Calculated properties

compound, symmetry, system, functional, remark, result
NaAlPH, P63mc, "neutral Cu interstitial, 72-atom cell", PBEsol+D3(BJ), doubtful, total spin magnetic moment of the cell 0.003 μ_B; max. atomic spin moment ms 0.000 μ_B
FeMn5Ni4, "P4/m, #83", "neutral Mn_Ni, 30 atoms per supercell", N12, doubtful, total spin magnetic moment of the cell 58.5 μ_B; max. atomic spin moment ms 3.422 μ_B
In2AlP3, P21, "neutral In vacancy (site 1 of 2), 24-atom cell", GGA-PBEsol, "doubtful: the moment doesn't fit the electron count, so bands are partly filled on this k-mesh", total spin magnetic moment of the cell 0.542 μ_B; max. atomic spin moment ms 0.196 μ_B
gallium(III) antimonide (GaSb), -, "Ni_Ga, substitution level 1/16", HSE, "doubtful: the k-mesh, or the interpolation on it, may be too coarse", total spin magnetic moment of the cell 1 μ_B